First-principles data

CdGaSbS in R3m; DFT-HSE06; computed energy band gap: 0.9 eV
V2Ru in I4/mmm; DFT-r2SCAN; computed energy band gap: 0.0 eV
MgCd4O5 in R-3m; DFT-HSE06; computed energy band gap: 1.5 eV
Pt7GaO15F in R3; B3LYP; computed energy band gap: 1.2 eV
tetragonal PbTiO3 in P4mm; DFT-r2SCAN; computed energy band gap: 2.1 eV
Au6AlSe2 in P21/m; DFT-PBEsol; computed energy band gap: 0.0 eV
Tl2Pt2O7 in Fd-3m; DFT-HSE06; computed energy band gap: 1.9 eV
Mg7AlSbTe7 in Pmm2; r2SCAN+rVV10; computed energy band gap: 2.5 eV
RbNbTeO6 in Imma; DFT-HSE06; computed energy band gap: 4.1 eV
Sr2MgO2Te in P4/mmm; DFT-HSE06; computed energy band gap: 2.3 eV
Li3Ba5Ag2Te5F5 in P-4; DFT-HSE06; computed energy band gap: 3.0 eV
Fe3Ni4Sb4 in P-43m; DFT-r2SCAN; computed energy band gap: 0.0 eV
ScInSe3 in Cmc21; DD-r2SCANH with spin-orbit coupling; computed energy band gap: 2.2 eV
Tb7As3Se6 in P-31m; DFT-HSE06 (remark: 4f levels left out); computed energy band gap: 0.8 eV
Hf2ZrN4 in I-42d; DFT-HSE06; computed energy band gap: 1.8 eV
NaPb14GdTe24 in P1; r2SCANh; computed energy band gap: 1.0 eV
Co2Pd2Pt in P4/mmm; DFT-r2SCAN; computed energy band gap: 0.0 eV
BaTh2W6Si6C3 in P4/mmm; DFT-r2SCAN; computed energy band gap: 0.0 eV
KPt3In in P63/mmc; DFT-r2SCAN; computed energy band gap: 0.0 eV
HgIn4As4Se in R3m; DFT-HSE06; computed energy band gap: 0.3 eV
Th2FeNiSb2 in I-42d; DFT-HSE06; computed energy band gap: 0.8 eV
Lu2SeS2 in Pbcn; DFT-HSE06; computed energy band gap: 2.7 eV
HgSn13Se26 in R-3; r2SCAN+rVV10; computed energy band gap: 0.0 eV
Ti5C3O2 in C2/m; DFT-r2SCAN; computed energy band gap: 0.0 eV